First-principles data

formula; space group; method; net magnetic moment [μB per atom]
Sr4ScV3O12; I4/mmm, tetragonal; r2SCAN+U; 0.10
Ba5As2; C2/c; r2SCAN+rVV10; 0.28
AmIrIn; P-62m, hexagonal; r²SCAN; 0.00
Gd2Rh2Cd; Immm; r²SCAN; 2.93
CrFe2Rh9; P4/mmm; r²SCAN; 0.56
Ti6Nb5Pd; Immm; r²SCAN; 0.00
Cs2NpCl4F2; I4/mmm, tetragonal; r2SCAN+U; 0.33
Ba2Ni(BO3)2; R-3m; r2SCAN+U; 0.00